Simulation summary

Crystal & Space group & Functional & Direct absorption at 589 nm [per μm] & Efficiency of an ideal solar cell 0.5 μm thick by direct absorption [%] \\
\hline
ThOs4As12 & Im-3 & r²SCAN shifted to the HSE06 gap & 40 & 16.6 \\
Ba2AgBi & Fm-3m & r²SCAN+rVV10 shifted to the HSE06 gap & 27 & 3.7 \\
IrPTe & P213, no. 198 & r²SCAN shifted to the HSE06 gap & 0.00 & 10.9 \\
Cr4MnCdSe8 & F-43m, no. 216 & r²SCAN shifted to the HSE06 gap & 8.0 & 12.6 \\
PtSiS & P213, no. 198 & r²SCAN shifted to the HSE06 gap & 0.00 & 15.6 \\
HgEuKSb & F-43m, no. 216 & r²SCAN+rVV10 shifted to the HSE06 gap & 13 & 24.8 \\
filled skutterudite Fe4CeP12 & - & r²SCAN shifted to the HSE06 gap & 27 & 22.3 \\
luzonite-type Ga3InAs4 & - & r²SCAN+rVV10 shifted to the HSE06 gap & 6.2 & 29.0 \\